Calculated properties

compound, space group, system, functional, remark, result, measured
NaRhBr6, R-3, -, PBEsol, -, C33 42.39 GPa; C44 5.82 GPa; Hill-averaged Poisson ratio 0.361; aggregate compressional wave velocity V_P 2.522 km/s; transverse elastic wave velocity in the polycrystal 1.177 km/s; θ_D from the mean sound velocity 132.6 K, -
GeSi5C2, P3m1, -, r²SCAN, without LO-TO splitting, ω_max(Γ) 722 1/cm, -
L12 TiAl3, Pm-3m, -, HSE12s, -, calculated E_gap 0.00 eV, "TiAl3 (phase not stated): band gap = 0 eV (metallic, no gap)"
In7PAs6, R3m, at 2 GPa, r²SCAN, -, lattice parameter a 4.254 Å; unit-cell parameter c 72.94 Å; crystal density 5.596 g/cm3; mean distance to the closest neighbouring atom 2.598 Å; minimum first-shell coordination distance d_min of As 2.610 Å; longest As–X distance (X = first-shell neighbor) 2.618 Å, -
InRh2Si, P4/mmm, lattice fixed to that of MgRh2Si, HSE06, -, calculated E_gap 0.00 eV, -
Au2SiS3, Cmc2_1, -, LDA, doubtful: it relaxed to a cell whose proportions differ from the given one's by over 8%, volume per atom 21.2 Å³/atom, -
scandium monoselenide, P6_3/mmc, -, MS-PBEl, -, "near-Fermi-level density of states (DOS, window half-width ≈ 0.2 eV) 0.464 states/eV per atom", -
Ti2TaSi2, P4/mbm, -, PBEsol, -, "near-Fermi-level density of states (DOS, window half-width ≈ 0.2 eV) 0.435 states/eV per atom; modulus of rigidity (Hill average) 121.2 GPa; polycrystalline Young's modulus (Hill) 296.0 GPa; C11 376.0 GPa; C12 97.70 GPa; C13 107.7 GPa", -
SiGe5O12, P1, -, r²SCAN, -, Γ-point frequency of the computational cell's topmost phonon branch 1050 1/cm; ΔH_mix relative to SiO2 (C2/c) and GeO2 (C2/c) 5.508 meV/atom, -
strontium orthogermanate, Ama2, (010) in-plane biaxial strain of -3%, r²SCAN, without LO-TO splitting, ω_max(Γ) 775 1/cm, -
Mg4GeSiO8, P3m1, -, r²SCAN, without LO-TO splitting, ω_max(Γ) 953 1/cm, -
orthorhombic bismuth trisulfide, -, "(100) plane strained biaxially by +1.5%, remaining dimensions unchanged", MACE-MPA-0+D3(BJ) (machine-learned potential), -, E_strained − E_unstrained 3.710 meV/atom; avg. in-plane stress (+ = tension) 1.566 GPa, -